Computed values

formula & symmetry & system & method & remark & result \\
\hline
MgTi2O4 & Fd-3m & Mn substituting for Ti, 25% Mn & PBEsol+U & - & DOS within ~0.4 eV of E$_F$ 0.212 states/eV per atom; spin polarization near the Fermi level 93.93 %; total spin magnetic moment of the cell 6.998 μB; maximum site-projected spin moment 4.423 μB \\
cubic scandium hafnium nitride ScHf$_3$N$_4$ & Pm$\bar{3}$m, cubic & - & DFT-PBEsol & - & DOS within ~0.4 eV of E$_F$ 0.276 states/eV per atom \\
monoclinic platinum nickel silicide Pt$_6$Ni$_5$Si & C2/m, monoclinic & Fe atom occupying a Ni lattice site (site 3 of 3), substituted fraction x = 1/15 & DFT-r2SCAN & doubtful & DOS within ~0.4 eV of E$_F$ 0.765 states/eV per atom; total spin magnetic moment of the cell 19.93 μB \\
rhombohedral Ba-Mg-Au-Ag compound BaMgAuAg & R3m, rhombohedral & neutral Ba-site vacancy, supercell of 32 atoms & DFT-r2SCAN & - & DOS within ~0.4 eV of E$_F$ 0.452 states/eV per atom \\
rhombohedral Pt-Ni-Sn compound PtNi$_2$Sn$_4$ & R$\bar{3}$m, rhombohedral & neutral Pt-on-Sn antisite defect (10-fold site), supercell of 28 atoms & r²SCAN+SOC & - & DOS within ~0.4 eV of E$_F$ 0.414 states/eV per atom \\
triclinic Mg-Zr-Zn-Sn compound MgZrZnSn & P$\bar{1}$, triclinic & - & GAM & - & DOS within ~0.4 eV of E$_F$ 0.395 states/eV per atom \\
hP16-tungsten triboride & P6$_3$/mmc, hexagonal & O atom occupying a B lattice site, substituted fraction x = 1/36 & DFT-r2SCAN & - & DOS within ~0.4 eV of E$_F$ 0.130 states/eV per atom \\
monoclinic hafnium titanium rhodium silicide Hf$_3$TiRh$_4$Si$_4$ & Pm, monoclinic & - & DFT-PBEsol & - & DOS within ~0.4 eV of E$_F$ 0.642 states/eV per atom; Voigt–Reuss–Hill shear modulus 104.6 GPa; Hill-averaged Young's modulus 267.9 GPa; ω$_{max}$(Γ) of the simulation cell 401.5 1/cm; energy of mixing ΔE$_{mix}$ (reference states: TiRhSi and HfRhSi, both in space group Pnma) 3.66 meV per atom; VRH Poisson's ratio 0.281 \\
hexagonal Ti-Sn compound Ti$_2$Sn & P6$_3$/mmc, hexagonal & Lu atom occupying a Ti lattice site (11-fold site), Lu doping level: 8.33% & DFT-HSE06 & doubtful: the average over energy may be far from the value at the Fermi level itself, and can even change the other way & DOS within ~0.4 eV of E$_F$ 0.512 states/eV per atom \\
tetragonal As2 Nb1 Si2 Zr1 & P4mm, tetragonal & neutral Si interstitial, supercell of 24 atoms & r²SCAN+SOC & - & DOS within ~0.4 eV of E$_F$ 0.298 states/eV per atom \\
U3Bi4 & I-43d & Sn substituting for Bi, 12.5% Sn & DFT-PBEsol & - & DOS within ~0.4 eV of E$_F$ 2.802 states/eV per atom; spin polarization near the Fermi level 77.28 %; total spin magnetic moment of the cell 12.81 μB; maximum site-projected spin moment 2.026 μB \\
hexagonal vanadium monosulfide & P$\bar{6}$m2, hexagonal & neutral H interstitial, supercell of 36 atoms & DFT-r2SCAN & - & DOS within ~0.4 eV of E$_F$ 0.666 states/eV per atom \\